Simulation summary

According to MACE-MPA-0+D3(BJ) (machine-learned potential), rhombohedral Mg2CdZnO4 (No. 160) has an energy of formation of -2.13 eV/atom.
According to rev-vdW-DF2, SnGeSe2 (Pmc21) has an energy of formation of -0.36 eV/atom.
At the r²SCAN level, monoclinic AlInN2 (No. 8) (remark: doubtful: it includes the strain energy of another functional's geometry) shows an energy of formation of -0.84 eV/atom.
According to PBE+D3(BJ), a 2D sheet of monoclinic VSnS4 (No. 12) (1-layer slab) has an energy of formation of -0.54 eV/atom.
At the PBE level, a sheet of SnBiSbTe4 (R3m) (1 layer) (remark: doubtful: it includes the strain energy of another functional's geometry) shows an energy of formation of -0.21 eV/atom.
At the PBE level, CsAlBr4 (Pnma) shows an energy of formation of -1.56 eV/atom.
At the r²SCAN level, Ta3VO10 (Pm) (remark: doubtful: it includes the strain energy of another functional's geometry) shows an energy of formation of -2.90 eV/atom.
At the MACE-MPA-0 (machine-learned potential) level, tetragonal Ag12In2GaSn (No. 139) shows an energy of formation of -0.03 eV/atom.
At the PBEsol level, monoclinic Ge3Si5C4 (No. 6) (remark: doubtful: it includes the strain energy of another functional's geometry) shows an energy of formation of 0.51 eV/atom.
At the PBE level, monoclinic Co3NiSiGe (No. 6) shows an energy of formation of -0.31 eV/atom.
According to PET-OMat-S (machine-learned potential), trigonal Ir3Co8Ni3 (No. 156) has an energy of formation of 0.05 eV/atom.
According to r²SCAN, orthorhombic Ba3SrZr2O8 (No. 38) has an energy of formation of -3.43 eV/atom.
At the rev-vdW-DF2 level, tetragonal HfTiN2 (No. 123) shows an energy of formation of -2.01 eV/atom.
At the PW91 level, hexagonal Pt2Si3 (No. 194) (remark: doubtful: it includes the strain energy of another functional's geometry) shows an energy of formation of -0.47 eV/atom.
At the PET-OMAD-S (machine-learned potential) level, rhombohedral Hf3TiCN3 (No. 160) shows an energy of formation of -1.72 eV/atom.
At the TPSS level, SnSiO4 (I41md) (remark: doubtful: it includes the strain energy of another functional's geometry) shows an energy of formation of -2.10 eV/atom.